1. tetragonal Nb3C2 (space group P4/mbm, no. 127): r²SCAN (remark: without LO-TO splitting) ω_max(Γ) 546 cm⁻¹
2. LaNi2As2 (space group P-3m1): r2SCAN+SOC mean density of states in a window of roughly ±0.2 eV centred on EF 0.681 states/eV per atom
3. rhombohedral In2Ga2Al3As7 (space group R3m, no. 160): r2SCANh computed energy band gap 1.3 eV
4. tetragonal Ag2ScSn (space group P4/mmm, no. 123): LDA average volume per atom 19 Å3/atom